## langasite-type Ca3Ga3Si2TaO14
PBEsol results
theoretical largest eigenvalue gap in the neighborhood of the Fermi level: 4.058 eV
theoretical HOMO-LUMO energy gap ΔE_HL: 4.058 eV

## YAgS2 (space group P2/m)
WC results
theoretical largest eigenvalue gap in the neighborhood of the Fermi level: 1.749 eV
theoretical HOMO-LUMO energy gap ΔE_HL: 1.749 eV